Computed values

Crystal & Symmetry & Case & Theory & Remark & Mean density of states in a window of roughly ±0.4 eV centred on EF [states/eV per atom] \\
\hline
TiP-type HfP & P63/mmc, #194 & - & PBEsol & - & 0.269 \\
PtNi3Al4 & R3, #146 & - & PBEsol & - & 0.262 \\
LuLaTe6 & - & neutral vacant tellurium site (next to 2 Lu and 4 Te) in a sheet, cell size N_atoms = 32 & PBE+D3 & doubtful & 0.270 \\
Ga2AlPSb2 & P3m1, #156 & - & PBEsol+D3 & - & 0.059 \\
AuAlSb4O12 & P2/m & - & r2SCAN+SOC & - & 0.098 \\
Ti3CN2 & P-3m1, #164 & neutral boron at an interstitial site, cell size N_atoms = 24 & PBEsol & - & 0.336 \\
TiSb2 & I4/mcm, #140 & neutral antimony on the titanium site, cell size N_atoms = 24 & PBE & - & 0.476 \\
RhB & P63/mmc, #194 & - & PBEsol & - & 0.135 \\